Calculated properties

When B segregated at the Σ9 (221)[1-10] symmetric tilt grain boundary in bcc Mo (energetically preferred site, 0.89 nm² of boundary area per solute atom) is calculated with r2SCAN, the d_min(B-Mo) at the B solute is 2.20 Å, the Q_Bader(B solute) is -0.90 e and the Voronoi cell volume of the B solute is 12.3 Å³.